DFT results

monoclinic Hf$_7$ZrSi$_8$ (Cm)
functional: DFT (r2SCAN)
average nearest-neighbor distance around Hf (CN = 7): 2.749 angstrom
average nearest-neighbor distance around Zr (CN = 7): 2.758 angstrom